First-principles data

Formula, System, Method, Remark, r(Si···Cl) of the scissile bond in the transition structure [angstrom], "Imaginary frequency of the transition state (magnitude, rigid slab) [cm⁻¹]", Bader charge on the adsorbate in the transition state (net) [e], E_ZPE(TS) − E_ZPE(IS) [eV]
the reaction SiCl4* → SiCl3* + Cl* on Co/Si-terminated CoSi(100) precovered with 1.3 iPr-amd per nm², "1.56 nm² cell, iPr-amd: N,N'-diisopropylacetamidinate", rev-vdW-DF2, DFT didn't follow the whole path, 2.13, 99, -0.34, -0.02
step cyclo[CH(SiCl2)CHCHCHCH]* → cyclo[CH(SiCl)CHCHCHCH]* + Cl* on silicon-terminated C49-TiSi2(021) (axes a < c < b), -, rev-vdW-DF2, -, 2.57, 137, -1.53, -0.02
the reaction SiCl4* → SiCl3* + Cl* on Ni-terminated δ-Ni2Si(100) (axes b < a < c) precovered with 5.7 Cl per nm², 1.05 nm² cell, rev-vdW-DF2, DFT didn't follow the whole path, 2.14, 92, -0.04, -0.01
"SiHCl3* → SiHCl2* + Cl* step on a RhSi(011) surface (MnP type, b < a < c) terminated by Si and precovered with 12.6 Si atoms per nm²", 1.58 nm² cell, rev-vdW-DF2, the search may have missed a lower arrangement of the layer; the saddle is mainly another motion than the bond's breaking, 2.21, 28, -0.49, -0.02